Computed values

crystal	symmetry	theory	450 nm reflectance [%]	550 nm reflectance [%]	633 nm reflectance [%]	650 nm reflectance [%]
Zn11PtSc	C2/m	r2SCAN	57	55	61	63
GaZnIrSr	R3m	r2SCAN	51	53	58	59
Ru3GdB2	P6/mmm	r2SCAN	45	42	57	60
LuPb2	I4/mmm	r2SCAN	66	72	73	73
RhRu3Y2	R-3m	r2SCAN	66	69	72	72
PdAgK2F6	Fm-3m	r2SCAN	36	31	9	7
In3CuIr2La3	P-62m	r2SCAN	53	52	59	60
Rh2GdSi2	I4/mmm	r2SCAN	42	53	54	56
Pt3B	P6322	r2SCAN	51	57	58	59
Sc3Pt3Al8	C2/m	r2SCAN	49	51	55	56
PtPdCoV	I-4m2	r2SCAN	60	62	64	65
Fe2CuSr3O9	P-3m1	r2SCAN+U	23	19	23	24